DFT results

Nb substituting for Ti in TiTa5Al2C4 (space group P3m1) (1 in 4) was studied in r²SCAN+SOC, where its density of states within about 0.4 eV of the Fermi level equals 0.261 states/eV per atom. orthorhombic Ag3SF2 (010) (space group Immm, No. 71) (t_film = 4.9 Å) was studied in DFT-PBEsol (remark: doubtful), where its work function equals 5.22 eV. Pd2Si (space group P31m) was studied in DFT-PBEsol, where its density of states within about 0.4 eV of the Fermi level equals 0.208 states/eV per atom. Within DFT (LDA), CoNiMn2 (space group P4/mmm) is found to have a net moment of 2.14 μB per atom. Within DFT-r2SCAN, a neutral Cs-site vacancy in cubic CsTe2O6 (space group Fd-3m, No. 227) (36-atom simulation cell) is found to have a mean outward shift of the defect site's first shell of neighbours of 0.012 Å and a largest shift of a host atom of 0.129 Å. Within DFT-HSE06, the (11-20) surface of Ti2Fe3Sb2 (space group R3m) (4.2 Å film) is found to have an electron affinity of 3.77 eV. tetragonal Ca3Zn2Ga (space group P4/mmm, No. 123) was studied in DFT-r2SCAN, where its density of states within about 0.2 eV of the Fermi level equals 0.485 states/eV per atom. Ru substituting for Zn in chalcopyrite ZnSnP2 (space group I-42d) (1 in 8) was studied in DFT-HSE06 (remark: doubtful: it includes the strain energy of another functional's geometry), where its substitution energy equals 1.43 eV. Cs4ZnAs2 (space group R-3m) was studied in r²SCAN+SOC, where its mean electron mass equals 0.29 electron masses. tetragonal AgCuHgSiS4 (100) (space group I-4, No. 82) (t_film = 8.3 Å) was studied in HSEsol, where its ionization potential equals 6.26 eV. Within DFT-r2SCAN, an I substitutional on S in kesterite-type CZTS (1 out of 16) is found to have a substitution energy of 1.44 eV. The (010) surface of CaMg3Zn (space group P21/m) (8.5 Å film) was studied in HISS, where its work function equals 3.36 eV. Within DFT-r2SCAN, Pb substituting for In (site 2 of 2) in ScIn2N3 (space group Cc) (1 in 12) is found to have a lattice constant a of 10.64 Å, a lattice constant b of 6.143 Å, a lattice constant c of 6.682 Å, a mean distance from the doped site to its 4 nearest neighbours of 2.271 Å and a change in volume per atom of 1.347 %. A neutral Zn-site vacancy in monoclinic Mg3ZnO4 (space group C2/m, No. 12) (32-atom simulation cell) was studied in DFT-r2SCAN, where its mean outward shift of the defect site's first shell of neighbours equals 0.120 Å and its largest shift of a host atom equals 0.161 Å. Within GAM, a neutral Cd vacancy (site 3 of 5) in Cd5ZnSTe5 (space group P3m1) (36-atom cell) (remark: doubtful) is found to have a net spin moment of the cell of 0.359 μB and a largest spin moment on one atom of 0.050 μB. orthorhombic Ga2AsSb (100) (space group Pmn21, No. 31) (t_film = 8.3 Å) was studied in DFT-r2SCAN, where its electron affinity equals 3.89 eV.